DFT results

Compound  Symmetry  Case  Functional  Result
cubic molybdenum  Im-3m  pair of carbon and hydrogen interstitials, 108-site supercell, pair separation 3.58 Å, 1 common host neighbor, C coordinated by 6 Mo and H by 4 Mo  r²SCAN  relaxation volume difference ΔΩ_rel (pair minus sum of isolated defects) -0.1 Å³; max. displacement of a matrix atom 0.38 Å; net Bader charge of carbon -1.49 e; nearest C–Mo separation 1.96 Å; net Bader charge of hydrogen -0.53 e; nearest H–Mo separation 1.83 Å
Rh  Fm-3m  H-O pair (interstitial H and interstitial O), 108-site supercell, 3.26 Å apart, sharing 1 host neighbour, H beside 6 Rh, O beside 4 Rh  r²SCAN  relaxation volume difference ΔΩ_rel (pair minus sum of isolated defects) 0.1 Å³; max. displacement of a matrix atom 0.27 Å; net Bader charge of hydrogen -0.08 e; nearest H–Rh separation 1.83 Å; net Bader charge of oxygen -0.85 e; nearest O–Rh separation 1.91 Å
Cu  Fm-3m  Mn-O pair (Mn on Cu's site and interstitial O), 108-site supercell, 1.90 Å apart, sharing 4 host neighbours, O beside 5 Cu  r²SCAN  relaxation volume difference ΔΩ_rel (pair minus sum of isolated defects) -0.5 Å³; max. displacement of a matrix atom 0.20 Å; net Bader charge of manganese 0.85 e; nearest Mn–Cu separation 2.50 Å; off-center displacement of Mn 0.13 Å; net Bader charge of oxygen -1.18 e
Ru  P63/mmc  F-F pair (F off-centre on a vacant Ru site), 96-site supercell, 2.34 Å apart, on lattice sites 2.65 Å apart, sharing no host neighbours, one F beside 2 Ru, one F beside 3 Ru  r²SCAN  relaxation volume difference ΔΩ_rel (pair minus sum of isolated defects) -1.0 Å³; max. displacement of a matrix atom 0.08 Å; lower of the 2 different partial charges on fluorine from Bader analysis -0.68 e; higher of the 2 distinct F Bader charges -0.67 e; minimum F–Ru separation (smallest of its 2 different values) 2.11 Å; shortest F-Ru interatomic distance, higher of 2 distinct values 2.13 Å
NiSi  Pnma  H-O pair (interstitial H and O off-centre on a vacant Ni site), MnP type structure, 96-site supercell, 2.32 Å apart, sharing no host neighbours, H beside 2 Ni and 1 Si, O beside 3 Si  r²SCAN  relaxation volume difference ΔΩ_rel (pair minus sum of isolated defects) 0.0 Å³; max. displacement of a matrix atom 0.31 Å; net Bader charge of hydrogen -0.37 e; nearest H–Ni separation 1.61 Å; net Bader charge of oxygen -1.72 e; nearest O–Si separation 1.74 Å